Simulation summary

When a monolayer of SnS-type SnGeS₂ whose upper sublayer holds Ge and S and whose lower sublayer holds Sn and S (in a form with the cell's two metals shifted opposite ways, on the polar form's lattice) is calculated with r2SCAN+rVV10 (remark: not checked against measurements), the total energy minus that of the polar form is 157.40 meV per 4-atom cell.
When a monolayer of SnS-type SnGeTe₂ whose upper sublayer holds Ge and Te and whose lower sublayer holds Sn and Te (polar distortion along the in-plane diagonal, lattice fully optimized) is calculated with DFT (r2SCAN) (remark: not checked against measurements), the total energy minus that of the polar form is 33.16 meV per 4-atom cell.
We ran r2SCAN+rVV10 on a monolayer of SnS-type Si₂SSe whose upper sublayer holds Si and S and whose lower sublayer holds Si and Se (in a form that is relaxed from a start with the two planes slid opposite ways, and the metals close together between the chalcogens, on the polar form's lattice) (remark: not checked against measurements; the gap closes away from the polar form, so it's sensitive to the k-mesh; the gap closes, so it's sensitive to the k-mesh) and found that its total energy minus that of the polar form is -465.33 meV per 4-atom cell.
When an SnS-type monolayer of GeSe (at -1% biaxial strain, in a form that is relaxed from a start with the two planes slid opposite ways, and the metals close together between the chalcogens, on the polar form's lattice) is calculated with DFT (PBEsol) (remark: not checked against measurements), the total energy minus that of the polar form is 104.79 meV per 4-atom cell.